Calculated properties

Crystal	System	Theory	Remark	Result
amorphous Si3N4 with 4.3×10¹⁴ cm⁻² NH2 and 4.3×10¹⁴ cm⁻² NH	reaction N-H* + SiH3Cl → N-SiH2Cl* + H2, 1.16 nm² cell, gas at 10 Pa	transition-state theory on r2SCAN+rVV10	this method missed its lab check on sticking probabilities; its edge-sharing tetrahedra may be unusually reactive; one patch of a glass that a learned potential made; other bonds change too; the slab has a lower form; with estimated vibrations	log10(r_net / s⁻¹) per site at 150 °C, competing reactions neglected -8.0; log10(r_net / s⁻¹) per site at 250 °C, competing reactions neglected -6.4; log10(r_net / s⁻¹) per site at 350 °C, competing reactions neglected -5.4; log10(r_net / s⁻¹) per site at 450 °C, competing reactions neglected -4.6
a-Al2O3 (7.2 OH/nm²)	reaction [C4H10O3P]* + Ru(tmm)(CO)3 → [C4H10O3P]Ru(tmm)(CO)2* + CO (Ru(tmm)(CO)3 = tricarbonyl(trimethylenemethane)ruthenium) at a full inhibitor layer of butylphosphonic acid (bound by BuPO3H2 + OH* → PC4H10O3* + H2O; 5.4 per nm²), less one molecule per cell,, 1.11 nm² cell, gas at 10 Pa	transition-state theory on ωB97M-V//r2SCAN+rVV10	not checked against measurements; one patch of a glass that a learned potential made; the reference layer relaxed to a lower form; the slab has a lower form; with estimated vibrations	log10(r_net / s⁻¹) per site at 150 °C, competing reactions neglected -12.5; log10(r_net / s⁻¹) per site at 250 °C, competing reactions neglected -10.4; log10(r_net / s⁻¹) per site at 350 °C, competing reactions neglected -9.0
bare Cu(111)	reaction [CO2]H* + RuO4 → [CO2]ORuO2(OH)* at a full inhibitor layer of HCOOH (bound by HCOOH → CHO2* + ½ H2; 6.7 per nm²), 1.48 nm² cell, gas at 10 Pa	transition-state theory on optB88-vdW//r2SCAN+rVV10	not checked against measurements; with estimated vibrations	log10(r_net / s⁻¹) per site at 150 °C, competing reactions neglected 0.7; log10(r_net / s⁻¹) per site at 250 °C, competing reactions neglected -0.4; log10(r_net / s⁻¹) per site at 350 °C, competing reactions neglected -2.2
a-SiO2 (4.1 OH/nm²)	reaction O-H* + MoO2Cl2 → O-MoO2Cl* + HCl at a full inhibitor layer of butyltrihydroxysilane (bound by Si(nBu)(OH)3 + H* → SiC4H11O2* + H2O; 2.8 per nm²), less one molecule per cell,, 1.45 nm² cell, gas at 10 Pa	transition-state theory on ωB97M-V//r2SCAN+rVV10	not checked against measurements; one patch of a glass that a learned potential made; the slab has a lower form; with estimated vibrations	log10(r_net / s⁻¹) per site at 250 °C, competing reactions neglected 3.5; log10(r_net / s⁻¹) per site at 400 °C, competing reactions neglected 2.5; log10(r_net / s⁻¹) per site at 550 °C, competing reactions neglected 1.8
a-HfO2 (6.7 OH/nm²)	reaction FC6H4NH2 → FC6H4NH2* (which only swaps a proton with the surface), 1.19 nm² cell, gas at 10 Pa	transition-state theory on rev-vdW-DF2//r2SCAN+rVV10	this method missed its lab check on sticking probabilities; a lower path may exist; one patch of a glass that a learned potential made; other bonds change too; the product can fall back, so it assumes a further step that takes 1 s; the saddle may be that of another motion; the step only swaps a proton, and leaves the molecule whole	log10(r_net / s⁻¹) per site at 150 °C, competing reactions neglected -1.8; log10(r_net / s⁻¹) per site at 250 °C, competing reactions neglected -3.7; log10(r_net / s⁻¹) per site at 350 °C, competing reactions neglected -5.4; log10(r_net / s⁻¹) per site at 450 °C, competing reactions neglected -6.6
bare Ru(0001) slab	reaction Ta(NMe2)5 → C10H29N5Ta* + H* (by C-H scission; Ta(NMe2)5 = pentakis(dimethylamido)tantalum) at a full inhibitor layer of acetylacetone (enol) (bound by Hacac → C5H7O2* + ½ H2; 2.5 per nm²), 1.57 nm² cell, gas at 10 Pa	transition-state theory on r2SCAN+rVV10	not checked against measurements; a product has no bond to the surface, and might desorb; assumes that the H is carried off; with estimated vibrations	log10(r_net / s⁻¹) per site at 150 °C, competing reactions neglected -6.7; log10(r_net / s⁻¹) per site at 250 °C, competing reactions neglected -6.6; log10(r_net / s⁻¹) per site at 350 °C, competing reactions neglected -6.5
bare Co(0001) slab	reaction Ru(C6H6)(chd) → Ru(chd)* + C6H6* (Ru(C6H6)(chd) = (benzene)(1,3-cyclohexadiene)ruthenium), 0.84 nm² cell, gas at 10 Pa	transition-state theory on optB88-vdW//r2SCAN+rVV10	r2SCAN+rVV10 missed its lab check on sticking probabilities; a higher saddle may lie on the way; crowded by its periodic images; the adsorbed molecule has a nearly broken bond; the product can fall back, so it assumes a further step that takes 1 s; the saddle may be that of another motion	log10(r_net / s⁻¹) per site at 150 °C, competing reactions neglected 4.2; log10(r_net / s⁻¹) per site at 250 °C, competing reactions neglected 4.1; log10(r_net / s⁻¹) per site at 350 °C, competing reactions neglected 3.8; log10(r_net / s⁻¹) per site at 450 °C, competing reactions neglected 3.0
bare W(110) slab	reaction Ta(NtBu)(NMe2)3 → Ta(NtBu)(NMe2)2* + NMe2* (Ta(NtBu)(NMe2)3 = (tert-butylimido)tris(dimethylamido)tantalum), 1.13 nm² cell, gas at 10 Pa	transition-state theory on optB88-vdW//r2SCAN+rVV10	r2SCAN+rVV10 missed its lab check on sticking probabilities; the product can fall back, so it assumes a further step that takes 1 s	log10(r_net / s⁻¹) per site at 150 °C, competing reactions neglected 3.9; log10(r_net / s⁻¹) per site at 250 °C, competing reactions neglected 3.6; log10(r_net / s⁻¹) per site at 350 °C, competing reactions neglected 3.3; log10(r_net / s⁻¹) per site at 450 °C, competing reactions neglected 3.0
clean TiN (100) facet	reaction CF3C2H4SH → C3H4F3S* + H* (by S-H scission, with the H going to the surface's N), 1.16 nm² cell, gas at 10 Pa	transition-state theory on optB88-vdW//r2SCAN+rVV10	r2SCAN+rVV10 missed its lab check on sticking probabilities; the product can fall back, so it assumes a further step that takes 1 s; with estimated vibrations	log10(r_net / s⁻¹) per site at 150 °C, competing reactions neglected -1.8; log10(r_net / s⁻¹) per site at 250 °C, competing reactions neglected -4.2; log10(r_net / s⁻¹) per site at 350 °C, competing reactions neglected -5.8; log10(r_net / s⁻¹) per site at 450 °C, competing reactions neglected -6.9
bare Mo(110)	reaction [C5HF6O2]* + MoO2Cl2 → Cl* + [C5HF6O2]MoO2Cl* at a full inhibitor layer of hexafluoroacetylacetone (enol) (bound by Hhfac → C5HO2F6* + ½ H2; 2.6 per nm²), 1.54 nm² cell, gas at 10 Pa	transition-state theory on optB88-vdW//r2SCAN+rVV10	not checked against measurements; no saddle was found; the product can fall back, so it assumes a further step that takes 1 s; the products lie above the transition state; with estimated vibrations	log10(r_net / s⁻¹) per site at 250 °C, competing reactions neglected -21.8; log10(r_net / s⁻¹) per site at 400 °C, competing reactions neglected -20.1; log10(r_net / s⁻¹) per site at 550 °C, competing reactions neglected -19.0
hydroxylated monoclinic ZrO2(-111) facet bearing 4.5 bridging OH groups per square nanometer	reaction O-[C3H9Si]* + MoCl5 → O-MoCl4* + [C3H9Si]Cl at a full inhibitor layer of (dimethylamino)trimethylsilane (bound by SiMe3(NMe2) + H* → SiC3H9* + C2H7N; 3.0 per nm²), 1.33 nm² cell, gas at 10 Pa	transition-state theory on rev-vdW-DF2//r2SCAN+rVV10	not checked against measurements; a higher saddle may lie on the way; a surface atom is drawn up, over an unknown barrier; an unconfirmed saddle; other bonds change too; with estimated vibrations	log10(r_net / s⁻¹) per site at 250 °C, competing reactions neglected -4.4; log10(r_net / s⁻¹) per site at 400 °C, competing reactions neglected -3.6; log10(r_net / s⁻¹) per site at 550 °C, competing reactions neglected -3.0
Cu2O(100) with a bridging OH density of 5.6 nm⁻², as a model of the native oxide on Cu	reaction O-H* + MoO2Br2 → O-MoOBr2(OH)*, 1.43 nm² cell, gas at 10 Pa	transition-state theory on optB88-vdW//r2SCAN+rVV10	r2SCAN+rVV10 missed its lab check on sticking probabilities; an electron probably moves on adsorption; its electronic state is in doubt; the product can fall back, so it assumes a further step that takes 1 s; with estimated vibrations	log10(r_net / s⁻¹) per site at 150 °C, competing reactions neglected -0.9; log10(r_net / s⁻¹) per site at 250 °C, competing reactions neglected -1.1; log10(r_net / s⁻¹) per site at 350 °C, competing reactions neglected -2.8; log10(r_net / s⁻¹) per site at 450 °C, competing reactions neglected -4.3